First-principles data

[PBE] Ge4SSe3 [Cm] (remark: doubtful: it includes the strain energy of another functional's geometry): E − E(Pm ordering) = -0.793 meV/atom
[PBEsol] Ta2NbN3 [P-62m], at 8 GPa: unit-cell parameter a = 5.140 Å, unit-cell parameter c = 2.871 Å, density ρ = 12.56 g/cm3, average nearest-neighbour interatomic distance = 2.067 Å, minimum distance from Ta to its nearest neighbors = 2.133 Å, largest Ta–ligand distance in the first coordination shell = 2.133 Å
[HSEsol] YCu2GaO4 [P-3m1]: computed VBM–CBM gap = 1.96 eV
[PBEsol] InS, isolated sheet, on the lattice of InSe: CBM depth below vacuum = 3.86 eV
[PET-OMat-S (machine-learned potential)] HfTiS4 [P-4m2]: lowest optical phonon frequency at Γ (imaginary shown as negative) = -106.9 cm^-1
[PET-OMat-S (machine-learned potential)] PdNi3Ge4 [Pm] (remark: without LO-TO splitting): highest phonon wavenumber at q = 0 (without LO–TO splitting) = 263 cm^-1
[PBEsol] cubic Rb3Bi, on the lattice of Cs3Bi (remark: doubtful): density of states N(E) averaged over approximately EF ± 0.2 eV = 0.049 states/eV per atom
[AM05] L12 Pt3Zn [Pm-3m], +2% uniaxial strain along [001]: density of states N(E) averaged over approximately EF ± 0.2 eV = 0.903 states/eV per atom